Computed values

clean Cu(111) surface, reaction Ru(EtCp)2 → Ru(EtCp)* + EtCp* (Ru(EtCp)2 = bis(ethylcyclopentadienyl)ruthenium) at a full inhibitor layer of pyrrole (bound by pyrrole → C4H4N* + ½ H2; 4.0 per nm²), 1.48 nm² cell; rev-vdW-DF2//r2SCAN+rVV10 (remark: not checked against measurements; from a constrained structure, not a true saddle; the inhibitors move aside, over an unknown barrier); TS energy relative to separated reactants 3.18 eV; activation barrier relative to the adsorbed state 4.10 eV; change in transition-state energy due to the inhibitor (inhibited − uninhibited, most favorable site on each) 3.08 eV
hydroxylated monoclinic HfO$_{2}$($\bar{1}$11) surface (2.3 terminal OH/nm², 2.3 bridging OH/nm²), N atom (bonded to 2 C and Hf, and to Hf of the surface; one of 2 alike) of intact adsorbed Hf(NMe2)4, coverage 0.76 per nm²; r2SCAN ΔSCF on r2SCAN+rVV10 geometries (remark: its lab check passed, but had no case like this; at best metastable, as a reacted form is lower); N 1s BE (vs. E$_{vac}$ of the adsorbate-free surface, one-point calibration to experiment) 402.76 eV